DFT results

Task: estimate the Boltzmann equation in the hybrid HSE06 result for Mg2CdV2O8 in P2_1/c (temperature: 300).
Answer: average lattice thermal conductivity at 300 K from the Boltzmann transport equation (HSE06) 1.80 W/m·K, κL along the lowest-κ direction at 300 K (HSE06, BTE) 1.55 W/m·K, max/min LTC anisotropy at 300 K (DFT-HSE06 + BTE) 1.47, mean frequency-normalised phonon linewidth at 300 K from HSE06 Boltzmann transport 4.85 % and coherence fraction κC/κL at 300 K (HSE06, BTE) 27.68 %

Q: What does Boltzmann equation in the hybrid HSE06 give for GaAlSb2 in P-4m2 (temperature: 300)?
A: The average lattice thermal conductivity at 300 K from the Boltzmann transport equation (HSE06) is 45.84 W/m·K, the κL along the lowest-κ direction at 300 K (HSE06, BTE) is 42.83 W/m·K, the max/min LTC anisotropy at 300 K (DFT-HSE06 + BTE) is 1.11, the mean frequency-normalised phonon linewidth at 300 K from HSE06 Boltzmann transport is 0.40 % and the coherence fraction κC/κL at 300 K (HSE06, BTE) is 0.06 %.